Calculated properties

formula & symmetry & theory & result \\
\hline
SrLaSn6 & R-3m & r2SCAN & density of states at the Fermi energy including spin-orbit interaction 0.52 per eV per atom \\
CoFe$_3$Ta$_2$ & R-3m & r2SCAN & density of states at the Fermi energy including spin-orbit interaction 0.66 per eV per atom; cohesive energy per atom with spin-orbit coupling (SOC) 5.66 eV/atom \\